First-principles data

Calculations on an O vacancy next to 2 substitutional N on 2 neighboring O sites, near the interface of amorphous SiO<sub>2</sub> on amorphous InGaZnO<sub>4</sub> (1.3 angstroms inside the InGaZnO<sub>4</sub> (amorphous) from interface 1) with DFT-r2SCAN (remark: one site in one model; shallow levels aren't counted; the defect moves or rebonds away from this site; includes a wider rearrangement of the stack; a more oxidized form may be more stable) yield an equilibrium trap charge state with E<sub>F</sub> at E<sub>v</sub> of a-InGaZnO<sub>4</sub> of 6 e.

With DFT-HSE06, we obtain for N_O near the a-Al<sub>2</sub>O<sub>3</sub>/a-InGaZnO<sub>4</sub> interface (2.7 angstroms inside the Al<sub>2</sub>O<sub>3</sub> (amorphous) from interface 1) (remark: one site in one model; shallow levels aren't counted; includes a wider rearrangement of the stack; a more oxidized form may be more stable; its depth differs with its charge) an equilibrium trap charge state with E<sub>F</sub> at E<sub>v</sub> of a-InGaZnO<sub>4</sub> of 5 e and a stable charge state at the CBM of amorphous InGaZnO<sub>4</sub> of -1 e.

Calculations on Mg_Ga near the a-HfO<sub>2</sub>/a-InGaZnO<sub>4</sub> interface (3.1 angstroms inside the InGaZnO<sub>4</sub> (amorphous) from interface 1) with DFT-HSE06 (remark: one site in one model; shallow levels aren't counted; includes a wider rearrangement of the stack) yield an equilibrium trap charge state with E<sub>F</sub> at E<sub>v</sub> of a-InGaZnO<sub>4</sub> of 1 e and a stable charge state at the CBM of amorphous InGaZnO<sub>4</sub> of -1 e.